Task: estimate the r2SCAN+rVV10 result for the band of the antisymmetric N-H stretch of weakly hydrogen-bonded NH2 bonded to Hf and Si (the lower in wavenumber of 2 such; one mode per cell) at the reacting site after the step N-HfCl2(NH2)* + NH3 → N-HfCl(NH2)2* + HCl (earlier: HfCl4 binds at N-H and loses Cl as HCl, then NH3 replaces the grafted group's Cl with NH2, releasing HCl) on β-Si3N4(0001) with 6.0 NH2 and 6.0 NH per nm² (1.5 nm² cell) (remark: such values missed their lab check in r2SCAN+rVV10; the product may have lower forms; rough for a hydrogen-bonded group).
Answer: anharmonic frequency (Morse estimate) 3361 cm⁻¹

Q: What does rev-vdW-DF2 give for SiCl* on Si/Ti-terminated Ti<sub>5</sub>Si<sub>3</sub>(0001) (supercell area of 1.44 nm²)?
A: The work function at an adsorbate density of 8.3 nm⁻² is 5.59 eV, the mean net charge per adsorbate from Bader analysis, coverage 8.3 per nm² is -0.43 e, the work function at an adsorbate density of 10.4 nm⁻² is 5.51 eV and the mean net charge per adsorbate from Bader analysis, coverage 10.4 per nm² is -0.26 e.

Q: What does RPBE//rev-vdW-DF2 give for Co(tmeda)Cl2 adsorbed on Co/Si-terminated CoSi(100) precovered with 6.4 Cl per nm² (1.56 nm² cell, tmeda: tetramethylethylenediamine) (remark: the same calculation in rev-vdW-DF2 missed its lab check on clean surfaces)?
A: The adsorption energy E<sub>ads</sub> (negative = bound) is 1.20 eV.

Task: estimate the ωB97X-D3(BJ) result for the entrance complex for the Ta(CH<sub>3</sub>O)<sub>4</sub>(HCHO) + HF abstraction channel of the gas-phase F + Ta(CH<sub>3</sub>O)<sub>5</sub> reaction (multiplicity = 2).
Answer: ΔS with respect to the free reactants at 298 K and 1 bar -131.9 J/(mol K), d(Ta–F) of the additional bond between the reactants 1.96 Å, order of the additional tantalum-fluorine bond between the two reacting species from Mayer analysis 0.83, q<sub>Hirshfeld</sub> (first reactant fragment) 0.27 e and sum of atomic spin populations over the first reactant 1.00

Task: estimate the binary-encounter-Bethe (BEB) theory on G0W0 levels//ωB97X-D3(BJ) result for gaseous FeBr2(CO)4 (name: dibromotetracarbonyliron) (remark: not checked against measurements).
Answer: ⟨σ<sub>ion</sub> v⟩ for Maxwellian electrons at kT_e = 2 eV 7.5e-16 m³/s, ⟨σ<sub>ion</sub> v⟩ for Maxwellian electrons at kT_e = 3 eV 5.4e-15 m³/s, ⟨σ<sub>ion</sub> v⟩ for Maxwellian electrons at kT_e = 5 eV 3.2e-14 m³/s and ⟨σ<sub>ion</sub> v⟩ for Maxwellian electrons at kT_e = 10 eV 1.6e-13 m³/s

Task: estimate the HSE06 result for the complex formed by niobium on the hafnium site and magnesium on the hafnium site (NbHf–MgHf) in monoclinic HfO<sub>2</sub> (charge 0, spin 1/2, about C1 symmetry, nucleus: Nb with 7 O at 1.84 to 2.31 Å, part of the defect, 4.24 Å from the atom with the most spin) (remark: this charge is never the stable one).
Answer: Voronoi spin population of the atom 0.000 electrons

Task: estimate the r²SCAN result for self-trapped holes (a peroxide at charge +2) in amorphous In-Ga-Zn oxide (In:Ga:Zn = 2:3:1) (on atoms up to a few Å from a valence-band-edge O atom initially bound to Ga at 1.90 Å, Zn at 1.96 Å and In at 2.09 Å) (remark: a learned potential made the glass; not checked against measurements, and a related check on crystals missed; one site in one model).
Answer: (2+/0) transition level below the conduction band 1.36 eV and (2+/0) transition level above the valence band 0.33 eV

Q: What does PBEsol give for perovskite CaTiO<sub>3</sub> with 2 K for Ca and 1 O vacancy per 8 formula units (min-energy config. found, stress = 0, SG Pm, axes a<sub>pc</sub> ≤ b<sub>pc</sub> ≤ c<sub>pc</sub>) (remark: not checked against measurements)?
A: The lattice constant a is 3.822 Å, the lattice constant b is 3.828 Å, the unit cell parameter c is 3.845 Å and the V<sub>f</sub>.u. is 56.26 Å^3.

Task: estimate the r²SCAN result for ZnSe (F-43m, #216) (tensile axis ∥ [111], all other σ<sub>ij</sub> = 0).
Answer: dilatation at 13.6% applied strain in tension 9.2 %, dilatation at 15% applied strain in tension 10.7 % and dilatation at 17.5% applied strain in tension 13.9 %

Task: estimate the transition-state theory on HSE06-D3(BJ)//r2SCAN+rVV10 result for the reaction O-AlMeCl* + N2O → O-AlCl(OMe)* + N2 (oxidant's insertion; following O-H* + AlMe2Cl → O-AlMeCl* + CH4; the grafted Al is bonded to one O and one OH of the surface) on α-cristobalite SiO<sub>2</sub>(101) at a hydroxyl coverage of 4.9 nm⁻² (one OH per silanol Si) (cell area 1.63 nm²) (remark: not checked against measurements).
Answer: log10 of the rate constant (s⁻¹) for reaction from the adsorbed state at 300 °C -4.8 and log10 of the rate constant (s⁻¹) for reaction from the adsorbed state at 400 °C -2.2

Task: estimate the harmonic transition-state theory on RPBE//rev-vdW-DF2 result for the reaction Al(CH3CH(CH2)CH3)3F* + ZrF3* → Al(CH3CH(CH2)CH3)2F* + Zr(CH3CH(CH2)CH3)F3* on Al-terminated D023-ZrAl3(110) (remark: the barrier may be too low, as DFT didn't follow the whole path).
Answer: log10 of the forward rate constant in s⁻¹ at 200 °C, per site at unit coverages 2.4, log10 of the forward rate constant in s⁻¹ at 300 °C, per site at unit coverages 3.9, log10 of the forward rate constant in s⁻¹ at 400 °C, per site at unit coverages 4.9 and lg(k<sub>rev</sub>/s⁻¹) at 300 °C, site-normalised, unit coverages 1.6

Task: estimate the G0W0@ωB97X-D3(BJ)//ωB97X-D3(BJ) result for gaseous IrCl3 (name: iridium trichloride) (remark: not checked against measurements).
Answer: E<sub>B</sub> of occupied level 13 (numbered from the HOMO, degenerate levels grouped) 13.4 eV, E<sub>B</sub> of occupied level 14 (numbered from the HOMO, degenerate levels grouped) 14.1 eV, E<sub>B</sub> of occupied level 15 (numbered from the HOMO, degenerate levels grouped) 14.2 eV, E<sub>B</sub> of occupied level 16 (numbered from the HOMO, degenerate levels grouped) 14.6 eV, E<sub>B</sub> of occupied level 17 (numbered from the HOMO, degenerate levels grouped) 15.3 eV and E<sub>B</sub> of occupied level 18 (numbered from the HOMO, degenerate levels grouped) 15.4 eV

Task: estimate the rev-vdW-DF2 result for an adsorbed N atom on the Ti(0001) surface (1.9 nitrogen atoms per square nanometre, energetically most favourable site) (remark: magnetic, but relaxed without spin).
Answer: frequency ν of the softest of the three localized N modes with the host held fixed 325 cm⁻¹, intermediate frequency among the three frozen-host vibrational modes of the nitrogen atom 440 cm⁻¹ and highest of the three vibrational frequencies of N (host atoms fixed) 586 cm⁻¹

Q: What does HSE06 give for the complex formed by lanthanum on the aluminum site and hafnium on the aluminum site (LaAl–HfAl) in corundum (Al<sub>2</sub>O<sub>3</sub>) (charge 0, spin 1/2, about C3 symmetry, nucleus: Al with 6 O at 1.82 to 1.99 Å, 2.89 Å from the atom with the most spin, mean of 3 alike) (remark: the isotropic part lacks core polarization)?
A: The principal ²⁷Al hyperfine coupling of smallest magnitude is 4.77 MHz, the intermediate-magnitude principal value of the ²⁷Al hyperfine tensor is 4.94 MHz and the ²⁷Al principal hyperfine constant A<sub>ii</sub> (largest in magnitude) is 6.17 MHz.

Task: estimate the PBEsol on r2SCAN geometries result for yttrium on the silicon site (YSi) in ZrSi<sub>2</sub> (Cmcm, #63) (most stable of the symmetry-inequivalent sites, chemical-potential limits from the pure elements or the onset of spontaneous vacancies, other compounds neglected) (remark: not checked against measurements).
Answer: dissolution energy of Y from bulk Y (Zr-rich) 0.91 eV and dissolution energy of Y from bulk Y (Si-rich) 2.05 eV

Task: estimate the ωB97X-D3(BJ) result for an intermediate of the gas-phase ligand exchange Cu(hfac)(cod) + BH3 → CuH(cod) + BH2OC(CF3)(CHC(CF3)(O)) (singlet, with both the old and the new bonds; cod: 1,5-cyclooctadiene, hfac: hexafluoroacetylacetonate).
Answer: B–O separation for the bond created by the reaction 1.54 Å and Mayer bond order (MBO) of the B–O bond created during the reaction 0.74

Task: estimate the LDA result for Sb-doped layered hexagonal AlN (8.33% of cation sites, layers held flat) (unstressed, disorder represented by a single Al<sub>44</sub>Sb<sub>4</sub>N<sub>48</sub> quasirandom cell) (remark: not checked against measurements).
Answer: a 3.344 Å and c lattice parameter 4.183 Å

Task: estimate the r²SCAN result for Zn-site-doped ZnO (P63mc, [Mn]/([Mn]+[Zn]) = 2.78%, N_Mn = 1.2×10²¹ cm⁻³) (neutral dopants arranged periodically, cell fixed to the undoped r2SCAN cell) (remark: not checked against measurements).
Answer: average linear lattice expansion if the cell were free to relax 0.104 %, relative change in lattice parameter c on relaxing the cell 0.095 %, stress-free strain perpendicular to c 0.109 %, relative change in lattice parameter per unit dopant concentration 0.89 Å^3 and computed ΔE<sub>g</sub> from dopant-induced strain only -0.004 eV

Task: estimate the r2SCAN on r2SCAN+rVV10 geometries result for a surface Ti atom (bonded to 5 O, and to C of the adsorbate; 0.7 Å below the adsorbate-free surface's top heavy atom) beside intact adsorbed AlMe3 on clean anatase TiO<sub>2</sub>(101) surface (at a coverage of 0.86/nm²).
Answer: Bader charge on Ti in the ground state 2.27 e

Task: estimate the ωB97M-V/C-PCM//B3LYP-D4 result for acid hydrolysis of the Si–O bond in the SiO<sub>2</sub> cluster model SiF<sub>3</sub>-OSiH<sub>3</sub> by aqueous H<sub>3</sub>O⁺ (associative pathway, 6 additional explicit waters, etchant concentration 1 mol/L) (remark: this method missed its lab check; no saddle was found, so a constrained structure stands in for it; probably too high, as the hydronium must stay beside the bond).
Answer: TS4 Gibbs energy ΔG referenced to the separate reactants at 25 °C (Si–O bond rupture) 55.8 kJ mol⁻¹

Task: estimate the PBEsol ΔSCF on r2SCAN geometries result for the complex formed by selenium on the arsenic site and a gallium-on-arsenic antisite defect (SeAs–GaAs) in GaAs (charge -1, atom: Ga with 4 Ga at 2.35 to 2.37 Å, part of the defect) (remark: such values missed their lab check, which had only other elements; one k-point can split like atoms by about 0.3 eV).
Answer: Ga 2p XPS chemical shift relative to the defect-free host -1.73 eV

Q: What does PBEsol give for Eu-doped polar orthorhombic HfO<sub>2</sub> (Pca2₁) with Eu on 6.25% of cation sites and charge-compensating vacancies on 1.56% of O sites (stress-free, one SQS (Hf<sub>30</sub>Eu<sub>2</sub>O<sub>63</sub>), homogeneous switching, polar layers become spacers and spacers become polar) (remark: the same calculation in r2SCAN+rVV10 missed its lab check; another path to the same state is lower; real films switch at far lower fields)?
A: The intrinsic coercive field from max. dE/dP along the path, forward switching is 15.8 MV/cm and the intrinsic switching field from the maximum slope of the energy path, backward is 12.9 MV/cm.

Q: What does HSE06 give for an O vacancy with added S near the interface of orthorhombic Hf0.5Zr0.5O2(100) on amorphous SiO2 (0.7 Å into the orthorhombic Hf0.5Zr0.5O2 from interface 1) (remark: one site in one model; a metastable level; includes a wider rearrangement of the stack; this method missed its lab check)?
A: The ε(+4/+3) − E<sub>VBM</sub> (orthorhombic Hf<sub>0.5</sub>Zr<sub>0.5</sub>O<sub>2</sub>) is 2.13 eV and the ε(+3/+2) − E<sub>VBM</sub> (orthorhombic Hf<sub>0.5</sub>Zr<sub>0.5</sub>O<sub>2</sub>) is 1.43 eV.

Task: estimate the r2SCAN with HSE06 band edges result for gold on the lead site (AuPb) in tetragonal PbTiO<sub>3</sub> (P4mm, #99) (Δμ<sub>i</sub> = 0 for all elements, relative to the elemental phases) (remark: not checked against measurements).
Answer: defect formation energy at mid-gap 3.80 eV and energetically most favorable charge state, Fermi level halfway between VBM and CBM -1 e

Task: estimate the HSE06-D3(BJ)//r2SCAN+rVV10 result for the reaction Zr(acnac)* + Hacnac(g) → Zr(acnac)2* + H* (on O) (acnac = 4-iminopent-2-en-2-olate) at a top Zr atom (originally bonded to 6 O) on clean m-ZrO<sub>2</sub>(-111) (1.33 nm² supercell) (remark: not checked against measurements; a state may be metastable).
Answer: ligand-uptake reaction energy -1.58 eV

Task: estimate the RPBE result for Si<sub>2</sub>N<sub>2</sub>O (Cmc2<sub>1</sub>, #36) (Si2N2O-type (a > b > c), shear in the [010] direction on the (001) plane, remaining stresses relaxed to zero).
Answer: true stress in shear at 21% strain 21.2 GPa, true stress in shear at 21.9% strain 21.4 GPa, true stress in shear at 22.8% strain 21.3 GPa, true stress in shear at 23.6% strain 20.8 GPa and true stress in shear at 24.5% strain 5.83 GPa

Task: estimate the binary-encounter-Bethe (BEB) theory on G0W0 levels//ωB97X-D3(BJ) result for gaseous Al(OMe) (name: methoxoaluminium) (remark: this method missed its lab check).
Answer: maximum of the total ionization cross section σ<sub>ion</sub>(E) for electron collisions 8.33 Å²

Task: estimate the r2SCAN+rVV10 result for SiH<sub>2</sub>Cl<sub>2</sub> adsorption on GaN(0001) with F coverage of three quarters relative to the top Ga atoms (undissociated, 0.95 molecules/nm²) (remark: the slab has an unscreened polarization field; at best metastable, as a reacted form is lower in r2SCAN+rVV10; a bond of the surface opens).
Answer: adsorbate charge state from Bader charge analysis (net charge, electron gain negative) 0.47 e and vacuum level shift upon adsorption 0.15 eV

Task: estimate the HSE06 on r2SCAN geometries result for an In atom (bonded to 6 O; to 7 O without the defect; 2.67 Å from the defect) at an O vacancy (charge +2; the missing O was bonded to 4 In; nearest metals In at 2.5 Å, In at 2.6 Å, In at 2.7 Å, In at 2.8 Å and Ga at 2.9 Å) in indium gallium oxide (amorphous, 3 In per 1 Ga) (remark: such values missed their lab check, which had only other elements; a learned potential made the glass).
Answer: ¹¹⁵In C_Q 195 MHz

Task: estimate the r2SCAN+rVV10 result for a C atom (in C3H9Si; bonded to 3 H and Si, and to Ti of the surface) of reacted SiMe3F (split into C3H9Si (on Si and Ti) and F (on Ti)) on clean C54 TiSi<sub>2</sub>(001) surface (at a coverage of 0.64/nm²) (remark: the thin slab distorts; the surface is metastable, as it has a lower form; other products may be lower).
Answer: smallest bond length d(C–H) 1.09 Å, length of the longest carbon–hydrogen bond 1.10 Å, d_C-Si 1.90 Å, d(C–Ti_surf) 2.70 Å and vertical offset Δz from the highest non-H atom of the pre-adsorption surface 2.7 Å

Task: estimate the PBEsol ΔSCF on r2SCAN+rVV10 geometries result for a W atom (in C8H19N2OW; bonded to 2 N and O, and to 2 O of the surface) of the adsorbed product of the step O-W(NtBu)2(NMe2)* + H2O → O-W(NtBu)2(OH)* + HNMe2 (earlier: W(NtBu)2(NMe2)2 binds at O-H and loses NMe2 as HNMe2) on amorphous InGaZnO4 with 6.9 OH per nm² (coverage 0.86 per nm²) (remark: its lab check passed, but had no case like this; one small patch, and a learned potential made the glass; the surface is metastable, as it has a lower form; its calibration, in a metal, may not carry over; the product may have lower forms; less sure for a transition metal in a compound).
Answer: W 4f7/2 core-level binding energy (CLBE, from the surface's pre-adsorption vacuum level, aligned to one measured peak) 38.57 eV

Task: estimate the r2SCAN+rVV10//rev-vdW-DF2 result for the elementary step *AlH(N(CH<sub>3</sub>)<sub>2</sub>) → *AlH + *N(CH<sub>3</sub>)<sub>2</sub> on the Al termination of NiAl(100) (remark: the same calculation in rev-vdW-DF2 missed its lab check).
Answer: forward activation barrier from the adsorbed reactant 0.86 eV